gaseous Ni(acac)2, acac: acetylacetonate by ωB97M(2)//PBE0-D3(BJ) (remark: a ground state's spin is unsure) → energy of the triplet relative to the broken-symmetry singlet 45.1 kJ/mol